First-principles data

Task: estimate the rev-vdW-DF2 result for the band of the Hf-O stretch of OH bonded to Hf (mixed with the Hf-O stretch of O bonded to Hf and Ti; Hf-O stretch of OH bonded to Hf and Ti; one mode per cell) at the reacting site after the step Hf-O-H* + TiCl4 → Hf-O-TiCl3* + HCl (earlier: HfCl4 binds at O-H and loses Cl as HCl, then H2O replaces the grafted group's Cl with OH, releasing HCl (three times)) on α-cristobalite SiO2(101) with 4.9 single silanols per nm² (1.6 nm² cell) (remark: not checked against measurements; the product may have lower forms; less sure, as it couples to atoms that were held).
Answer: surface-normal component of the infrared intensity per cell 0.5 km/mol

Q: What does r2SCAN+rVV10 give for the band of the O-C stretch of CH3 bonded to O (mixed with the C-C stretch of CH2 bonded to C and Si; 3 modes per cell) at the reacting site after the step Si-H* + Si(nPr)(OMe)3 → Si-Si(nPr)(OMe)2* + MeOH on Si(100)-(2×1), with one H on each dimer atom (1.2 nm² cell) (remark: not checked against measurements; the product may have lower forms)?
A: The surface-normal component of the infrared intensity per cell is 43 km/mol.